Computed values

r2SCAN+rVV10 run on Re_2 cluster on monolayer WSe2, lowest-energy flat-lying configuration finished: d_min(Re-Re) in the cluster = 2.08 Å, shortest adsorbate–Se(surface) distance = 2.45 Å, net Bader charge of the cluster = 0.31 e, cluster-projected net spin moment, Hirshfeld scheme = 1.5 μB, E_adh (vs. isolated cluster at its as-adsorbed geometry, positive if bound) = 1.45 eV
r2SCAN+rVV10 run on adsorbed rhenium cluster of 5 atoms on graphene, lowest-energy 3D or upright configuration finished: d_min(Re-Re) in the cluster = 2.25 Å, shortest adsorbate–C(surface) distance = 2.24 Å, net Bader charge of the cluster = 1.13 e, cluster-projected net spin moment, Hirshfeld scheme = 0.0 μB, E_adh (vs. isolated cluster at its as-adsorbed geometry, positive if bound) = 3.12 eV
r2SCAN+rVV10 run on cluster of 4 Re atoms on W(110), lowest-energy flat-lying configuration finished: d_min(Re-Re) in the cluster = 2.49 Å, shortest adsorbate–W(surface) distance = 2.50 Å, net Bader charge of the cluster = -1.40 e, cluster-projected net spin moment, Hirshfeld scheme = 0.0 μB, E_adh (vs. isolated cluster at its as-adsorbed geometry, positive if bound) = 18.23 eV